According to HSE, Au$_{9}$CuNi$_{2}$ (space group #65) (keeping the Au$_{9}$CuAg$_{2}$ lattice) has a density of states within about 0.4 eV of the Fermi level of 0.363 states/eV per atom.

At the GGA-PBEsol level, BeCaO2 (space group I-42d) shows a formation energy of -2.78 eV/atom.

At the HSE06@PBE level, HgPbSeTe (space group #156) shows a calculated smallest direct gap of 0.597 eV.

According to CHGNet 0.3.0 (machine-learned potential), Mn4CoPtNi4 (space group P4/m) (+1% biaxial strain in the (001) plane) (remark: not the ground state) has a volume of 12.3 Å³/atom.

At the HSE level, In2Ga4PSb5 (space group Cm) shows a calculated smallest direct gap of 0.472 eV.

At the r2SCAN+rVV10 level, CIN (space group #129) (keeping the CBrN lattice) shows a hole mass (harmonic mean over directions) of 1.020 m_e.

At the HSE06+D3 level, C16H16N2S4 (space group P-1) (at 2 GPa) shows a longest distance from S to its first shell of neighbours of 1.781 Å and a change in volume of -12.18 %.

According to r2SCAN+rVV10, Ir$_{4}$MnSc (space group #216) (keeping the ScMnNi$_{4}$ lattice) has a density of states within about 0.2 eV of the Fermi level of 0.735 states/eV per atom, a spin polarisation near the Fermi level of -2.00 % and a largest spin moment on one atom of 3.920 μB.

According to rev-vdW-DF2, ordered Hf$_{0.5}$Zr$_{0.5}$VSeTe$_{3}$ (space group #6) has a density of 6.865 g/cm³, a mean distance to the nearest neighbour of 2.667 Å, a lattice constant a of 6.503 Å, a lattice constant b of 3.728 Å, a lattice constant c of 12.92 Å and a β of the conventional cell of 90.41 °.

According to r²SCAN, FeHf$_{5}$Mn$_{4}$ (space group #123) has a magnetic moment of 1.10 μB/atom.

According to SOGGA, BrF$_{2}$Na (space group #166) has a formation energy of -1.73 eV/atom.

According to r2SCAN+D3(BJ), wurtzite indium antimonide (remark: doubtful: the gap is so narrow that the bands may be crossed or inverted) has a calculated smallest direct gap of 0.053 eV. As measured, InSb (zincblende, F-43m) has a band gap of 0.18 eV (298 K).

At the HSE06+D3 level, C$_{4}$H$_{5}$BrIN$_{3}$ (space group #2) shows a volume of 14.3 Å³/atom.

At the HSE level, Ag$_{2}$AuInSn$_{4}$ (space group #164) shows a density of states within about 0.2 eV of the Fermi level of 0.401 states/eV per atom.

At the SevenNet-l3i5 (machine-learned potential) level, MnNi$_{6}$Zn (space group #123) shows a volume of 11.2 Å³/atom.

According to r²SCAN, ordered Hf$_{0.75}$Zr$_{0.25}$O$_{2}$ (space group #115) has a volume of 11.0 Å³/atom.